Simulation summary

According to r²SCAN+SOC, the (100) surface of α-VIr in Cmmm (5.8 Å film) has an electronic DOS in a window of about ±0.2 eV centered on the Fermi energy of 0.988 states/eV per atom. According to HISS, the (101) surface of Li2GeF6 in P42/mnm (8.1 Å film) has an EA of 1.43 eV. At the r2SCAN level, lead incorporated on the magnesium sublattice in Mg3Pt3Al2 in P6_3/mcm, hexagonal (1 of 12 replaced) shows a substitution energy of 1.07 eV. At the r²SCAN+SOC level, titanium incorporated on the niobium sublattice (site 2 of 2) in TaNb2WP4 in Pmm2, orthorhombic (1 of 8 replaced) (remark: doubtful: it includes the strain energy of another functional's geometry) shows a substitution energy of -0.38 eV. According to HSE06, MgHf2C in R3m, rhombohedral has an electronic DOS in a window of about ±0.2 eV centered on the Fermi energy of 0.439 states/eV per atom and a ⟨v_F⟩ of 4.777 10⁵ m/s. At the r2SCAN level, a neutral aluminum-site vacancy (site 2 of 3) in GaAl5P6 in R3, rhombohedral (supercell of 48 atoms) shows a net magnetic moment of the simulation cell (spin only) of 3 Bohr magnetons and a maximum site-projected spin moment of 0.359 Bohr magnetons. According to HSE06, a neutral titanium-site vacancy (next to 2 Sn and 10 Ti) in Ti8Sn in I4/mmm, tetragonal (27-atom cell, Ti-rich growth conditions) (remark: doubtful: it includes the strain energy of another functional's geometry) has an E_f of 1.82 eV. At the r2SCAN level, HfPdIn in P-62m shows an electronic DOS in a window of about ±0.2 eV centered on the Fermi energy of 0.426 states/eV per atom. According to r2SCAN, tungsten incorporated on the niobium sublattice in Ta5NbRh2 in P-4m2, tetragonal (1 of 4 replaced) has a substitution energy of 0.52 eV. At the HSE12s level, the (100) surface plane of MnFe7 in Cmmm, orthorhombic (6.9-Å-thick slab) shows an electronic DOS in a window of about ±0.2 eV centered on the Fermi energy of 0.264 states/eV per atom, a degree of spin polarisation around E_F of -10.26 % and a maximum site-projected spin moment of 4.241 Bohr magnetons. At the PBEsol+D3 level, La3AuS6 in P-1 (remark: doubtful) shows an orientationally averaged effective hole mass (harmonic average) of 0.867 m_e. According to PBEsol, the (10-10) surface plane of CeNiZn in P-62m, hexagonal (17.8-Å-thick slab) has a mean nearest-neighbour (NN) spacing of 2.620 angstrom, a vertical distance between the film's topmost and bottommost nuclei of 16.56 angstrom and a smallest interatomic separation of 2.477 angstrom.